Crystal; Space group; Case; Theory; Result
TaNb5Ir2; P-4m2; -; optB88-vdW; density of states within about 0.4 eV of the Fermi energy 0.750 states/eV per atom
Hf₄Zr₂FeAs₂; Amm2, No. 38; -; HSE06; average volume per atom 18.9 Å³/atom
PdCuO2; R-3m; -; PBEsol; density of states within about 0.4 eV of the Fermi energy 0.772 states/eV per atom
Sn₂Sb₂STe₄; P-3m1, No. 164; Hg dopant on a Sb site, 1 in 8; HSE06; "calculated max. energy gap near EF 0.592 eV; calculated highest occupied to lowest unoccupied eigenvalue gap 0.000 eV"